* β-Ga₂O₃/β-(AlₓGa₁₋ₓ)₂O₃ (x = 0.625) interface grown on β-Ga₂O₃(010): a dielectric-dependent hybrid with spin–orbit coupling CBO (β-Al₁.₂₅Ga₀.₇₅O₃ − β-Ga₂O₃) 1.270 eV, calculated band gap of β-Ga₂O₃ 5.041 eV, calculated band gap of β-Al₁.₂₅Ga₀.₇₅O₃ 6.367 eV
* body-centered cubic Mo (110)/tetragonal Si₃Ge (112) [diamond structure (110)]: r2SCAN+rVV10 shortest nearest-neighbor distance across the interface 2.42 Å, interface dipole (ID) -0.08 eV
* TaPd3 on ZnTe(110): r²SCAN specific interfacial energy 0.65 J/m²
* ErS/AlGaN₂ (0001) interface: r²SCAN specific interfacial energy 0.06 J/m²